r²SCAN+rVV10 with HSE06 band edges run on orthorhombic AlGaN2(010) [wurtzite (10-10)]/orthorhombic silver selenate (001) heterojunction finished: valence band step from Ag2SeO4 to AlGaN2 = -0.27 eV, conduction band step from Ag2SeO4 to AlGaN2 = 2.09 eV
r²SCAN+rVV10 with dielectric-dependent hybrid r²SCAN band edges run on tetragonal zinc germanium phosphide (110)/cubic zinc sulfide (110) heterojunction (remark: not checked against measurements) finished: valence band step from ZnS to ZnGeP2 = 1.54 eV, conduction band step from ZnS to ZnGeP2 = -0.54 eV
HSE06 run on cubic aluminum arsenide (110)/tetragonal InGaAs2(100) [zincblende (110)] heterojunction, lattice match 3 (remark: this method missed its lab check) finished: valence band step from InGaAs2 to AlAs = -0.71 eV, conduction band step from InGaAs2 to AlAs = 0.68 eV
r²SCAN+rVV10 with HSE06 band edges run on tetragonal tin dioxide (100)/cubic magnesium aluminate (110) heterojunction finished: valence band step from MgAl2O4 to SnO2 = -0.64 eV, conduction band step from MgAl2O4 to SnO2 = -5.06 eV
r²SCAN+rVV10 with HSE06 band edges run on R-3m RbDyO2(10-14) on F-43m CdSe(110) (remark: 4f levels left out) finished: valence band step from CdSe to RbDyO2 = -0.85 eV, conduction band step from CdSe to RbDyO2 = 2.79 eV
r²SCAN+rVV10 with HSE06 band edges run on Fm-3m Cs2PtCl6(110) on P-3m1 SrMg2As2(10-11) finished: valence band step from SrMg2As2 to Cs2PtCl6 = -2.68 eV, conduction band step from SrMg2As2 to Cs2PtCl6 = -1.38 eV
r²SCAN+rVV10 with HSE06 band edges run on tetragonal lanthanum oxytelluride (103)/monoclinic SrBi2O4(100) heterojunction finished: valence band step from SrBi2O4 to La2O2Te = 1.75 eV, conduction band step from SrBi2O4 to La2O2Te = 0.83 eV
r²SCAN+rVV10 with HSE06 band edges run on R-3c PrAlO3(0001) on P63/mmc WS2(0001) (remark: 4f levels left out) finished: valence band step from WS2 to PrAlO3 = -2.13 eV, conduction band step from WS2 to PrAlO3 = 1.81 eV
r²SCAN+rVV10 with dielectric-dependent hybrid r²SCAN band edges run on tetragonal AlInP2(112) [zincblende (110)]/tetragonal magnesium germanium arsenide (110) heterojunction (remark: not checked against measurements) finished: valence band step from MgGeAs2 to AlInP2 = -0.32 eV, conduction band step from MgGeAs2 to AlInP2 = 0.36 eV
r²SCAN+rVV10 with HSE06 band edges run on monoclinic Ba2ZnO3(001)/orthorhombic calcium orthostannate (111) heterojunction finished: valence band step from Ca2SnO4 to Ba2ZnO3 = 0.39 eV, conduction band step from Ca2SnO4 to Ba2ZnO3 = 0.38 eV
r²SCAN+rVV10 with HSE06 band edges run on hexagonal scandium oxysulfide (0001)/tetragonal CdZnTe2(112) [zincblende (110)] heterojunction finished: valence band step from CdZnTe2 to Sc2O2S = -1.13 eV, conduction band step from CdZnTe2 to Sc2O2S = 0.59 eV
r²SCAN+rVV10 with HSE06 band edges run on monoclinic neodymium diselenide (100)/cubic praseodymium nitride (100) heterojunction (remark: 4f levels left out) finished: valence band step from PrN to NdSe2 = -0.23 eV, conduction band step from PrN to NdSe2 = -0.20 eV